Computed values

According to DFT (r2SCAN), Ca5Ag12Zn2 in C2/m, no. 12 has a volume per atom of 21.3 A^3/atom.
At the DFT (r2SCAN) level, YNi5Al in Pnma, no. 62 shows a volume per atom of 13.2 A^3/atom.